SrRh$_{6}$Sb$_{4}$ (P$\bar{6}$m2) was studied in r²SCAN, where its atomic volume equals 18.4 Å3/atom. Pr$_{2}$Mn$_{2}$O$_{3}$Se$_{2}$ (I4/mmm) was studied in r²SCAN (remark: 4f levels left out), where its calculated minimum direct band gap equals 1.70 eV. K1 O25 P6 Si2 Ti3 (#163) was studied in HSE, where its calculated E$_{g}$ equals 0.20 eV. CoAuF$_{5}$ (C2/c) was studied in HSE, where its calculated E$_{g}$ equals 2.06 eV. Within r2SCAN+rVV10, Rb2NbCl6 (I4/mmm) is found to have a calculated minimum direct band gap of 0.40 eV. C$_{16}$H$_{13}$NO (P$\bar{1}$) was studied in r2SCAN+rVV10, where its number of 2p electrons per nitrogen atom in filled states equals 3.6 and its occupied N 2p band center relative to the valence band maximum equals -6.16 eV. Na$_{3}$LiU$_{2}$Te$_{6}$ (C2/m) was studied in r2SCAN+rVV10, where its hole band mass in a direction inclined at 2° to [100] equals 3.4 m_e, its b-axis hole effective mass equals 8.3 m_e and its effective mass of holes at 2° to the ab-plane normal equals 39 m_e. SrSc$_{2}$MgAu$_{4}$ (R$\bar{3}$m) was studied in r²SCAN, where its imaginary dielectric function ε$_{2}$ (interband only) at 0.5 eV equals 80, its imaginary dielectric function ε$_{2}$ (interband only) at 0.75 eV equals 54, its imaginary dielectric function ε$_{2}$ (interband only) at 1 eV equals 48, its imaginary dielectric function ε$_{2}$ (interband only) at 1.25 eV equals 43, its imaginary dielectric function ε$_{2}$ (interband only) at 1.5 eV equals 21 and its imaginary dielectric function ε$_{2}$ (interband only) at 2 eV equals 9.8. Ba$_{2}$AuIn$_{7}$ (P$\bar{4}$m2) was studied in r²SCAN, where its E$_{form}$ equals -0.53 eV/atom. The Mössbauer hyperfine parameters of 121Sb in MgMnSb$_{2}$S$_{4}$Br$_{2}$ (C2/m) was studied in r2SCAN+rVV10, where its δ$_{IS}$ (Sb, rel. to InSb) equals -6.40 mm/s, its electric quadrupole interaction parameter eQV_zz for antimony equals 9.17 mm/s, its main component V$_{zz}$ of the EFG tensor at Sb equals -20.9 ×10²¹ V/m² and its Sb-site field-gradient asymmetry parameter equals 0.09. Within r2SCAN+U, Zn3V4(PO4)6 (P-1) is found to have a maximum sphere-projected spin moment of 1.51 Bohr magnetons. BaCa$_{2}$LaCo (P4/mmm) was studied in r²SCAN, where its nearest-neighbour La–Co distance equals 2.63 Å, its nearest-neighbour Ca–Co distance equals 2.98 Å and its nearest-neighbour Ba–Ca distance equals 3.97 Å. Within r²SCAN, La$_{3}$ScNi$_{8}$ (R3m) is found to have a R at λ = 450 nm of 56 %, a R at λ = 550 nm of 57 %, a R at λ = 633 nm of 59 % and a R at λ = 650 nm of 59 %. Within r²SCAN, Na2ZnSi3O8 (P21) is found to have a C44 of 26.0 GPa, a C55 of 33.6 GPa, a C66 of 51.5 GPa, a C15 of -7.9 GPa, a C25 of -3.0 GPa and a C35 of -5.3 GPa. C9H9F3N2O3S (P21) was studied in r2SCAN+rVV10 shifted to the HSE06 gap, where its direct absorption edge (α = 1 μm⁻¹) equals 4.57 eV, its calculated excess of the optical onset over the energy gap equals 0.01 eV, its direct absorption edge (α = 10 μm⁻¹) equals 4.58 eV, its direct optical absorption coefficient α at λ = 589 nm equals 0.00 per μm and its limiting efficiency of a 0.5-micrometre-thick solar cell based on the direct absorption spectrum equals 0.0 %. Within r²SCAN, Pt$_{5}$Cu$_{4}$Zn (P4/mmm) is found to have a lightness in the CIE L*a*b* color space of 81, a CIE 1976 a* coordinate of 4, a b* coordinate in CIELAB colour space of 3 and a chroma C* of 5. Within r²SCAN, VNi$_{5}$Ir$_{6}$ (Immm) is found to have a number of 3d electrons per vanadium atom in filled states of 3.9, a vanadium 3d band centre (filled states only, Fermi level at zero) of -2.71 eV, a number of 3d electrons per nickel atom in filled states of 8.7, a nickel 3d band centre (filled states only, Fermi level at zero) of -2.19 eV, a number of 5d electrons per iridium atom in filled states of 8.0 and an iridium 5d band centre (filled states only, Fermi level at zero) of -3.59 eV. Within r²SCAN, LaY$_{2}$Ni (P4/mmm) is found to have a main component V$_{zz}$ of the EFG tensor at La of -12.5 ×10²¹ V/m², a La-site field-gradient asymmetry parameter of 0.00, a La quadrupolar coupling constant C$_{Q}$ (absolute value) of 62.0 MHz, a highest NQR transition frequency for La of 13.3 MHz, a main component V$_{zz}$ of the EFG tensor at Y of -0.02 ×10²¹ V/m² and a main component V$_{zz}$ of the EFG tensor at Ni of 1.77 ×10²¹ V/m². Within r2SCAN+rVV10 shifted to the HSE06 gap, Rb$_{3}$LiCu$_{2}$Cl$_{8}$ (C2/m) is found to have a n at 589 nm along the indicatrix axis 33° from the crystallographic c axis of 1.79, a RI at 589 nm (vibration direction 27° from a) of 1.92 and a refractive index for 589 nm light polarised parallel to the b-axis of 2.38. Y$_{6}$SiAs$_{2}$S$_{3}$ (C2/m) was studied in r²SCAN, where its average Bader volume of Y equals 15.6 Å³, its average Bader volume of Si equals 32.8 Å³, its average Bader volume of As equals 32.3 Å³ and its average Bader volume of S equals 28.9 Å³. Within r2SCAN+rVV10, Rb$_{2}$KGaBr$_{4}$ (P2/m) is found to have an atomic volume of 36.1 Å3/atom. Cs$_{3}$AuSe (P2$_{1}$/m) was studied in r2SCAN+rVV10, where its formation energy relative to the convex hull equals 16 meV/atom, its cohesion energy equals 2.67 eV/atom, its theoretical density equals 5.47 g/cm3 and its ΔH$_{f}$ (incl. SOC) equals -0.891 eV/atom. Y$_{2}$RuIr$_{3}$Si$_{4}$ (P$\bar{4}$m2) was studied in r²SCAN, where its atomic volume equals 16.6 Å3/atom. In2UMoO8 (Cmmm) was studied in r2SCAN+U, where its VB1–VB2 splitting in the spin channel of the VBM equals 0.69 eV. CaGaAlS$_{4}$ (Cmcm) was studied in r²SCAN, where its C44 equals 5.0 GPa, its C55 equals 15.5 GPa and its C66 equals 14.6 GPa. Within r2SCAN+rVV10 shifted to the HSE06 gap, La$_{6}$FeCl$_{11}$ (C2/m) is found to have a n at 589 nm along the indicatrix axis 6° from the crystallographic c axis of 2.32, a refractive index for 589 nm light polarised parallel to the b-axis of 2.76 and a refractive index n for 589 nm light polarised nearly normal to the b–c plane of 3.06. Nb3Fe5Co3Al (P3m1) was studied in r²SCAN, where its μ$_{0M}$ equals 1.03 T and its P(E$_{F}$) equals 9 %. PdCuSn (I4mm) was studied in r²SCAN, where its number of 4d electrons per palladium atom in filled states equals 9.4, its palladium 4d band centre (filled states only, Fermi level at zero) equals -3.37 eV, its number of 3d electrons per copper atom in filled states equals 9.8, its copper 3d band centre (filled states only, Fermi level at zero) equals -2.95 eV, its number of 5s electrons per tin atom in filled states equals 1.5 and its tin 5s band centre (filled states only, Fermi level at zero) equals -7.72 eV. Rb$_{2}$Ce$_{2}$MgS$_{6}$ (C2/m) was studied in r2SCAN+rVV10, where its m$_{e}$* (DOS) equals 27 m_e, its 300 K effective density of conduction-band states N$_{C}$ equals 3.4e+21 cm^-3, its energy separation between the two lowest conduction bands equals 0.00 eV, its m$_{h}$* equals 3.5 m_e, its DOS effective mass m*$_{DOS}$ (holes) equals 8.3 m_e and its hole effective density of states (Nv) at room temperature equals 6e+20 cm^-3. Within r2SCAN+U, LuUF6 (Fm-3m) is found to have an average Bader volume of Lu of 12.0 Å³, an average Bader volume of U of 21.1 Å³ and an average Bader volume of F of 18.3 Å³. CaIn$_{2}$HfO$_{6}$ (R3) was studied in r²SCAN, where its B/G equals 2.51, its speed of sound (longitudinal) equals 5.94 km s⁻¹, its S-wave velocity V$_{S}$ equals 3.03 km s⁻¹, its Debye velocity equals 3.40 km s⁻¹, its θ$_{D}$ equals 429 K and its minimum lattice thermal conductivity κ$_{min}$ equals 1.2 W/(m·K). Within r2SCAN+U, FrZnNiF6 (Imma) is found to have a maximum sphere-projected spin moment of 0.96 Bohr magnetons and an energy change from the most favourable altermagnetic order to the most favourable competing order of -2.5 meV per magnetic atom.